With r2SCAN, we obtain for boundary diffusion of Si along the Σ5 (001) TGB in face-centered cubic Rh (remark: this method missed its lab check) an energy of the segregated solute minus that at its most stable site in bulk Rh of -0.56 eV.

With RPBE, we obtain for Bi diffusion along the coincidence interface of Rh(111) with Ti-terminated TiN(111) (matched at 16:13 surface cells, rotated by 13.9°, TiN strained by -0.4% and -0.4%) (remark: the same calculation in r2SCAN missed its lab check; an idealized interface) an energy of the segregated solute minus that at its most stable site in bulk Rh of -0.45 eV.

With PBEsol, we obtain for N diffusion along the Rh(111)/β-Si₃N₄(0001) coincidence interface (matched at 25:3 surface cells, rotated by 30°, Si3N4 strained by 2% and 2%) (remark: the same calculation in r2SCAN missed its lab check; an idealized interface) an energy of the segregated solute minus that at its most stable site in bulk Rh of -1.05 eV.

With RPBE, we obtain for B diffusion along the coincidence interface of Rh(111) with N-terminated WC-type TaN(0001) (matched at 16:13 surface cells, rotated by 13.9°, TaN strained by 1.5% and 1.5%) (remark: the same calculation in r2SCAN missed its lab check; an idealized interface) an energy of the segregated solute minus that at its most stable site in bulk Rh of -0.30 eV.